Simulation summary

AlGa2ScO6 [R3], Mg dopant on a Ga site (site 2 of 2), 1 in every 8 substituted | PBE | substitution energy E_sub: 0.23 eV
AlInAsSb [P3m1], neutral Sb vacancy, 36 atoms per supercell | PBEsol | mean outward NN displacement Δr around the defect: -0.265 Å | largest displacement of a host atom: 0.932 Å